crystal & symmetry & method & total magnetic moment per atom [Bohr magnetons per atom] \\
\hline
lutetium(III) selenide & R-3c & optB86b-vdW & 0.00 \\
calcium hexaaluminate & P6_3/mmc & HSE06 & 0.00 \\
BaMg2Sb2 & P-3m1 & r2SCAN+rVV10 & 0.00 \\
Mn6PtAu2 & Immm & r²SCAN & 0.00 \\
Gd2OsO7 & P-1 & r²SCAN & 0.00 \\
LiMo4O8 & Pm & r2SCAN+U & 0.69 \\
CsPbBi & C222_1 & r²SCAN & 0.00 \\
Ba2CoSbO6 & P-6m2 & r2SCAN+U & 0.00 \\
TlLaSe2 & R-3m & GGA-PBE & 0.00 \\
Ag3Sb & I4/mmm & GGA-PBEsol & 0.00 \\
U2NiSi3 & P6/mmm & r²SCAN & 0.00 \\
Ti3Te & I4/mcm & r²SCAN & 0.00 \\
ZnNi2(BO3)2 & Pnnm & r2SCAN+U & 0.00 \\
CsLiCr2As2 & P4/nmm & r2SCAN+rVV10 & 0.00 \\
Li2Fe2TeSe3 & C2 & r²SCAN & 0.00 \\
YRhP & Pnma & GGA-PBE & 0.00 \\